Simulation summary

Calculations on amorphous hafnium zirconium aluminum oxide (Hf0.49Zr0.29Al0.22O1.89) with r2SCAN+rVV10 (remark: a learned potential made the glass; this method failed its lab check; its conductivities tend to be low) yield a Allen-Feldman thermal conductivity at 300 K of 0.875 W/(m K) and a thermal diffusivity at 300 K of 0.344 mm²/s.
With r2SCAN+rVV10, we obtain for a-Si27.1Al10O50.3N12.6 (remark: a learned potential made the glass; this method failed its lab check; its conductivities tend to be low) a Allen-Feldman thermal conductivity at 300 K of 1.05 W/(m K) and a thermal diffusivity at 300 K of 0.546 mm²/s.
With r2SCAN+rVV10, we obtain for amorphous Nb69Ti31 oxide (remark: a learned potential made the glass; this method failed its lab check; its conductivities tend to be low) a Allen-Feldman thermal conductivity at 300 K of 0.854 W/(m K) and a thermal diffusivity at 300 K of 0.386 mm²/s.
Calculations on a-Se-Si (27 at.% Si, balance Se) with r2SCAN+rVV10 (remark: a learned potential made the glass; this method failed its lab check; its conductivities tend to be low) yield a Allen-Feldman thermal conductivity at 300 K of 0.135 W/(m K) and a thermal diffusivity at 300 K of 0.116 mm²/s.
Calculations on a-Si0.493B0.288N0.219:H (27 at.% H, density 2.413 g/cm³) with r2SCAN+rVV10 (remark: a learned potential made the glass; this method failed its lab check; its conductivities tend to be low) yield a Allen-Feldman thermal conductivity at 300 K of 0.751 W/(m K) and a thermal diffusivity at 300 K of 0.359 mm²/s.
Calculations on a-La-Zr-Hf-O (cation ratio La:Zr:Hf = 80:13:7) with r2SCAN+rVV10 (remark: a learned potential made the glass; this method failed its lab check; its conductivities tend to be low) yield a Allen-Feldman thermal conductivity at 300 K of 0.756 W/(m K) and a thermal diffusivity at 300 K of 0.349 mm²/s.
Calculations on a-Te-Ge (35 at.% Ge, balance Te) with r2SCAN+rVV10 (remark: a learned potential made the glass; this method failed its lab check; its conductivities tend to be low) yield a Allen-Feldman thermal conductivity at 300 K of 0.141 W/(m K) and a thermal diffusivity at 300 K of 0.116 mm²/s.
With r2SCAN+rVV10, we obtain for amorphous Ta50Y50 oxide (remark: a learned potential made the glass; this method failed its lab check; its conductivities tend to be low) a Allen-Feldman thermal conductivity at 300 K of 0.776 W/(m K) and a thermal diffusivity at 300 K of 0.330 mm²/s.
Calculations on amorphous titanium germanium tantalum oxide (Ti0.38Ge0.33Ta0.29O2.145) with r2SCAN+rVV10 (remark: a learned potential made the glass; this method failed its lab check; its conductivities tend to be low) yield a Allen-Feldman thermal conductivity at 300 K of 0.723 W/(m K) and a thermal diffusivity at 300 K of 0.335 mm²/s.
Calculations on amorphous Sb15Ge9Te56S20 with r2SCAN+rVV10 (remark: a learned potential made the glass; this method failed its lab check; its conductivities tend to be low) yield a Allen-Feldman thermal conductivity at 300 K of 0.133 W/(m K) and a thermal diffusivity at 300 K of 0.111 mm²/s.
With r2SCAN+rVV10, we obtain for a-Ge-Se-Te-Sb (29 at.% Se, 23 at.% Te and 19 at.% Sb, balance Ge) (remark: a learned potential made the glass; this method failed its lab check; its conductivities tend to be low) a Allen-Feldman thermal conductivity at 300 K of 0.158 W/(m K) and a thermal diffusivity at 300 K of 0.120 mm²/s.
Calculations on a-Hf-Mg-O (cation ratio Hf:Mg = 84:16) with r2SCAN+rVV10 (remark: a learned potential made the glass; this method failed its lab check; its conductivities tend to be low) yield a Allen-Feldman thermal conductivity at 300 K of 0.846 W/(m K) and a thermal diffusivity at 300 K of 0.327 mm²/s.
Calculations on a-B2C3 (density 2.356 g/cm³) with r2SCAN+rVV10 (remark: a learned potential made the glass; this method failed its lab check; its conductivities tend to be low) yield a Allen-Feldman thermal conductivity at 300 K of 1.77 W/(m K) and a thermal diffusivity at 300 K of 0.810 mm²/s.
With r2SCAN+rVV10, we obtain for a-Zr25.9Al6.9Sr5.7La2O36.9N22.6 (remark: a learned potential made the glass; this method failed its lab check; its conductivities tend to be low) a Allen-Feldman thermal conductivity at 300 K of 0.838 W/(m K) and a thermal diffusivity at 300 K of 0.375 mm²/s.
Calculations on a-LiTaO3 with r2SCAN+rVV10 (remark: a learned potential made the glass; this method failed its lab check; its conductivities tend to be low) yield a Allen-Feldman thermal conductivity at 300 K of 0.723 W/(m K) and a thermal diffusivity at 300 K of 0.288 mm²/s.
Calculations on a-IGO (In:Ga = 68:32) with r2SCAN+rVV10 (remark: a learned potential made the glass; this method failed its lab check; its conductivities tend to be low) yield a Allen-Feldman thermal conductivity at 300 K of 0.762 W/(m K) and a thermal diffusivity at 300 K of 0.306 mm²/s.